Computed values

Li3Sc5Co4 (P4/mmm)
functional: r2SCAN
formation energy: -0.20 eV/atom

nickeline (nickel arsenide), (11-20) face, no spin
functional: PBEsol
remark: perhaps lowered by a distortion
surface energy: 0.95 J/m2

CdIn4P4S (R3m), zinc replacing indium
functional: the study of a defect (r²SCAN+rVV10, against HSE06's band edges)
defect's formation energy in mid-gap, under the growth that favours it: 0.11 eV

Hg2InGa2AlS8 (P2)
functional: HSE06+D3
theoretical least direct gap: 2.80 eV
theoretical band gap with spin-orbit coupling: 2.78 eV
density: 4.99 g/cm³
energy above competing phases: 27 meV/atom

Li4HfTiO6 (C2/c), neutral oxygen monovacancy, O-rich
functional: r2SCAN
formation energy: 6.59 eV

Nb3Ir2PtAl2Sb (I-4m2)
functional: r²SCANh
formation energy: -0.83 eV/atom

Ge2ClF3 (P213)
functional: r2SCAN
formation energy: -1.83 eV/atom

Ba2AuI3 (P21/m), (210) face
functional: r²SCAN+rVV10
surface energy: 0.37 J/m2

ordered Sn0.5Ge0.5Te (P21/m)
functional: r²SCAN+rVV10
mean surface energy of the equilibrium shape: 0.31 J/m²
share of the equilibrium shape on its main form of face: 31 %
flatness of the equilibrium shape: 1.48
elongation of the equilibrium shape: 1.15
sphericity of the equilibrium shape: 0.90
formation energy of a 5 nm particle: -0.049 eV per atom

CaB5O7F3 (Cmc21)
functional: DD-r²SCANH
theoretical band gap: 11.48 eV

NaLa2Al3Hf2O12 (I41/acd)
functional: HSE06
volume: 12.8 Å³/atom

Cs2Zr27Bi18N18 (P3m1)
functional: r2SCAN
mean surface energy of the equilibrium shape: 0.26 J/m²
share of the equilibrium shape on its main form of face: 68 %
flatness of the equilibrium shape: 4.49
elongation of the equilibrium shape: 1
formation energy of a 5 nm particle: -1.117 eV per atom

GdGaAl34N36 (P3m1)
functional: r2SCAN
formation energy: -1.57 eV/atom

ordered Mg0.5Cd0.5As2 (F222)
functional: G0W0@r²SCAN (with r²SCAN's spin-orbit coupling added)
theoretical least direct gap by G0W0 with spin-orbit coupling: 1.58 eV
theoretical excess of the least direct gap over the band gap by G0W0 with spin-orbit coupling: 0.00 eV

Ti3Mo2Au3C4 (P-3m1)
functional: r2SCAN
magnetic moment: 0.00 μB/atom

Ag2CdSiTeS3 (Cm)
functional: r²SCAN+rVV10
formation energy: -0.44 eV/atom